Computed values

Formula	Space group	Theory	Result
ScNi3CuB	P6/mmm	r2SCAN	interband contribution to ε_2 at 0.5 eV 73; interband contribution to ε_2 at 0.75 eV 49; interband contribution to ε_2 at 1 eV 44; interband contribution to ε_2 at 1.25 eV 34; interband contribution to ε_2 at 1.5 eV 28; interband contribution to ε_2 at 2 eV 15
NaBS2	R-3c	r2SCAN	average Na Bader charge 0.88 e; average B Bader charge 1.78 e; average S Bader charge -1.33 e
CrGeAsO	Pmc21	r2SCAN	magnitude of C_Q(Ge) 30.8 MHz; highest-frequency Ge NQR line 4.88 MHz; principal EFG component V_zz at the As site 22.0 ×10²¹ V/m²; EFG asymmetry parameter η at the As site 0.17; magnitude of C_Q(As) 165 MHz; highest-frequency As NQR line 82.9 MHz
PdGeF6	R-3	r2SCAN	effective mass of electrons in the (001) plane 15 m₀
K2Mn2(P2O7)F2	Pbcn	r2SCAN+U	electron effective mass along [100] 0.52 m₀; effective electron mass in the c direction 0.52 m₀; electron effective mass along b 0.53 m₀
C10H12Cl2N2	P21/c	r2SCAN+rVV10	energy separation between the two highest valence bands 0.00 eV
MgAgAl	Amm2	r2SCAN	CIELAB lightness 89; CIE a* 1; CIELAB yellow-blue coordinate b* 0.00; chroma (C*_ab) 1
Zr4IrGa	I422	r2SCAN	magnitude of C_Q(Ga) 19.2 MHz; highest-frequency Ga NQR line 9.61 MHz
Nb4As3	Cmcm	r2SCAN	Nb 4d electron count per atom (filled states) 4.4; normalized first moment of the occupied Nb 4d projected density of states about E_F -2.88 eV; As 4s electron count per atom (filled states) 1.4; normalized first moment of the occupied As 4s projected density of states about E_F -12.26 eV; As 4p electron count per atom (filled states) 3.5; normalized first moment of the occupied As 4p projected density of states about E_F -4.48 eV
Y4InAlO	Cmcm	r2SCAN	plasma frequency ω_p 1.40 eV; root mean square (RMS) electron velocity on the Fermi surface 3.00 ×10⁵ m/s; ρλ 81.4 ×10⁻¹⁶ Ω m²; plasma frequency along the direction where it is lowest 1.27 eV; maximum plasma frequency 1.59 eV; resistivity × MFP along the best axis 67.5 ×10⁻¹⁶ Ω m²
Pd6Zn3In	P21/m	r2SCAN	formation energy -0.55 eV atom⁻¹
TlMnVBr6	C2	r2SCAN+U+rVV10	average Tl Bader charge 0.73 e; average Mn Bader charge 1.36 e; average V Bader charge 1.64 e; average Br Bader charge -0.62 e